According to DFT-PBEsol, chalcopyrite zinc tin arsenide (-1% isotropic strain within the (001) plane) (remark: without LO-TO splitting) has a highest-frequency Γ mode without LO–TO splitting of 244 cm⁻¹.

According to MACE-MPA-0 (machine-learned potential), PdNa₂O₂ (space group Cmc2₁, no. 36) (remark: without LO-TO splitting) has a highest-frequency Γ mode without LO–TO splitting of 476 cm⁻¹.

According to DFT-HSE06, HfAs (space group P4/nmm) (remark: without LO-TO splitting) has a highest-frequency Γ mode without LO–TO splitting of 219 cm⁻¹.

According to DFT (LDA), Te₂P₂S (space group R3̄m, no. 166) (remark: without LO-TO splitting) has a highest-frequency Γ mode without LO–TO splitting of 344 cm⁻¹.